DFT results

formula  theory  remark  thermochemical threshold energy at 0 K [eV]
gas-phase dissociative ionization e⁻ + CoCl2(PMe3) → CoCl2⁺ + PMe3 + 2 e⁻  PBE0-D3(BJ)//ωB97X-D3(BJ)  not checked against measurements  11.83